DFT results

According to DFT (LDA), neutral Zr on the Hf site (site 2 of 2) in Hf₃ZrO₈ [#115] (pure-element reservoirs, 48-atom supercell) (remark: doubtful: it includes the strain energy of another functional's geometry) has a defect formation energy of 0.27 eV.
According to DFT-PBEsol, the neutral O interstitial in trigonal tellurium [#152] (pure-element reservoirs, 27-atom supercell) has a defect formation energy of -0.58 eV.
At the PET-OMAD-S (machine-learned potential) level, a neutral Se vacancy (site 1 of 4) in Sn₃GeSe₈ [#12] (pure-element reservoirs, 24-atom supercell) (remark: doubtful: it includes the strain energy of another functional's geometry) shows a defect formation energy of 1.20 eV.
At the SCAN level, neutral Mo on the W site in WMoO₆ [#85] (pure-element reservoirs, 32-atom supercell) (remark: doubtful: it includes the strain energy of another functional's geometry) shows a defect formation energy of 0.67 eV.
According to r2SCAN+D3(BJ), a neutral K vacancy in KBe2BO3F2 [R32] (36-atom cell, from the pure elements) (remark: doubtful: it includes the strain energy of another functional's geometry) has a defect formation energy of 7.31 eV.
According to RPBE, a neutral Si vacancy (next to 2 Ge and 2 Si) in GeSi₂ [#12] (germanium-rich, 36 atoms/cell) (remark: doubtful: it includes the strain energy of another functional's geometry) has a defect formation energy of 2.68 eV.
At the RPBE level, neutral Rh on the Ir site (site 2 of 2) in RhIr₃O₈ [#65] (pure-element reservoirs, 24-atom supercell) (remark: doubtful: it includes the strain energy of another functional's geometry) shows a defect formation energy of -0.23 eV.
According to DFT-PBE, a neutral Al vacancy in GaAl₂As₃ [#44] (pure-element reservoirs, 30-atom supercell) (remark: doubtful: it includes the strain energy of another functional's geometry) has a defect formation energy of 3.71 eV.
At the TPSS level, a neutral Sb vacancy (site 1 of 2) in BiSbSeTe₂ [#8] (pure-element reservoirs, 30-atom supercell) (remark: doubtful: it includes the strain energy of another functional's geometry) shows a defect formation energy of 1.72 eV.
According to DFT-PBEsol, a neutral N interstitial in SrIr2 [Fd-3m] (24-atom cell, Sr-rich) has a defect formation energy of 0.12 eV.
At the PBE+D3(BJ) level, a neutral As-on-Nb antisite in NbAs2 [I4/mmm] (27-atom cell, Nb-rich) shows a defect formation energy of 4.26 eV.
At the PET-OMat-S (machine-learned potential) level, a neutral N vacancy in hafnium mononitride [#194] (nitrogen-rich, 36 atoms/cell) shows a defect formation energy of 3.41 eV.
At the r2SCAN+rVV10 level, neutral Mo on the Se site (site 2 of 3) in WMo₃Se₃Te₅ [#156] (pure-element reservoirs, 36-atom supercell) (remark: doubtful: it includes the strain energy of another functional's geometry) shows a defect formation energy of 4.93 eV.
According to AM05, neutral Cu on the Ge site in kesterite CZGSe (pure-element reservoirs, 32-atom supercell) (remark: doubtful: it includes the strain energy of another functional's geometry) has a defect formation energy of 0.89 eV.
According to PBE+D3(BJ), a neutral Se interstitial in ZrSeTe [#156] (pure-element reservoirs, 27-atom supercell) has a defect formation energy of 1.66 eV.
At the PET-OMat-S (machine-learned potential) level, a neutral N interstitial in beta-Ge3N4 [P63/m] (28-atom cell, N-rich) shows a defect formation energy of 4.28 eV.
At the r2SCAN+D3(BJ) level, a neutral Sb vacancy (site 2 of 4) in Sb₄Se₃Te₃ [#1] (pure-element reservoirs, 30-atom supercell) (remark: doubtful) shows a defect formation energy of 1.49 eV.
According to PET-OMAD-S (machine-learned potential), a neutral Al vacancy in Ti₃AlC [#221] (pure-element reservoirs, 35-atom supercell) has a defect formation energy of 3.21 eV.
At the DFT-PBE level, a neutral Te-on-Se antisite (next to 3 Cd and 1 Zn) in Cd3ZnSe2Te2 [P3m1] (32-atom cell, from the pure elements) shows a defect formation energy of 0.46 eV.
According to DFT-PBE, a neutral Ge-on-Hf antisite in HfGeO4 [I41/a] (24-atom cell, from the pure elements) (remark: doubtful: it includes the strain energy of another functional's geometry) has a defect formation energy of 8.41 eV.
According to DFT-r2SCAN, a neutral Zr vacancy in ZrTaSi2 [R-3m] (28-atom cell, from the pure elements) has a defect formation energy of 3.65 eV.
According to MACE-MPA-0 (machine-learned potential), a neutral O interstitial in MgSi2 [R-3m] (48-atom cell, Mg-rich) has a defect formation energy of -4.41 eV.
According to DFT (LDA), a neutral N vacancy (next to 3 V and 3 Zr) in ZrTiVN₃ [#156] (pure-element reservoirs, 24-atom supercell) (remark: doubtful: it includes the strain energy of another functional's geometry) has a defect formation energy of 3.16 eV.
According to PET-OMAD-S (machine-learned potential), a neutral Al vacancy (site 3 of 4) in IrAl [#156] ((0001) biaxial strain ε = -3%, 32-atom cell, Al-rich limit) has a defect formation energy of 1.58 eV.
At the PBE+D3(BJ) level, a neutral Mo vacancy in WMoSSe₃ [#156] (pure-element reservoirs, 24-atom supercell) shows a defect formation energy of 5.21 eV.
According to DFT (LDA), a neutral Hf vacancy in Hf₃Si₃N₈ [#146] (pure-element reservoirs, 28-atom supercell) (remark: doubtful: it includes the strain energy of another functional's geometry) has a defect formation energy of 11.89 eV.
At the DFT-PBE level, a neutral S interstitial in B1 lead sulphide (lead-rich, 32 atoms/cell) shows a defect formation energy of 3.01 eV.
At the PET-OMat-S+D3(BJ) (machine-learned potential) level, a neutral H interstitial in AlIn3S6 [R3] (30-atom cell, from the pure elements) shows a defect formation energy of 0.56 eV.
At the PBE+D3(BJ) level, a neutral S vacancy (next to 3 Mo) in ZrMoS₄ [#187] (pure-element reservoirs, 24-atom supercell) shows a defect formation energy of 3.69 eV.
According to PBE+rVV10L, a neutral S-on-Mo antisite in a sheet of MoW2S6 (36-atom cell, from the pure elements) (remark: doubtful: it includes the strain energy of another functional's geometry) has a defect formation energy of 5.97 eV.
According to PET-OMat-S (machine-learned potential), neutral Al on the Cu site in fluorite-type Al₂Cu [#225] (aluminum-rich, 24 atoms/cell) has a defect formation energy of 0.53 eV.
At the TPSS level, a neutral Sc vacancy (site 1 of 2) in Sc4AlN5 [C2/m] (30-atom cell, from the pure elements) (remark: doubtful: it includes the strain energy of another functional's geometry) shows a defect formation energy of 9.38 eV.